Calculated properties

Calculations on TiNiAg [I4mm, tetragonal] with HSE12s yield a lowest optical phonon at the zone centre (negative if imaginary) of 154.4 cm⁻¹. Calculations on BaMg₄Ge₂Si [P4/mmm, tetragonal] with SevenNet-l3i5 (machine-learned potential) yield a lowest optical phonon at the zone centre (negative if imaginary) of 70.82 cm⁻¹. With PET-OMat-S (machine-learned potential), we obtain for ZrIrZnIn [F4̄3m, cubic] (uniaxial strain ∥ [110]: +2%, transverse dimensions constant) a lowest optical phonon at the zone centre (negative if imaginary) of 83.63 cm⁻¹. With rVV10, we obtain for Hf₂SnS₅Te [P1, triclinic] a lowest optical phonon at the zone centre (negative if imaginary) of 42.09 cm⁻¹. With DFT-PBEsol, we obtain for Sc2InAlN4 [P4mm] a lowest optical phonon at the zone centre (negative if imaginary) of -103.6 cm⁻¹. Calculations on Zn4OTe3 [P-43m] (-1.5% biaxial strain in the (001) plane) with hybrid DFT (HSE06) yield a lowest optical phonon at the zone centre (negative if imaginary) of 62.05 cm⁻¹. Calculations on Cs₃RbTe₂ [P4̄m2, tetragonal] (+1.5% equibiaxial strain in (001)) with DFT-PBEsol yield a lowest optical phonon at the zone centre (negative if imaginary) of 37.31 cm⁻¹, a mean electronic relative permittivity of 3.606, a long-wavelength refractive index (mean over directions) of 1.899 and a birefringence (extraordinary less ordinary index) of -0.008. With PET-OMat-S (machine-learned potential), we obtain for YBiV₂O₈ [I4̄m2, tetragonal] a lowest optical phonon at the zone centre (negative if imaginary) of 91.06 cm⁻¹.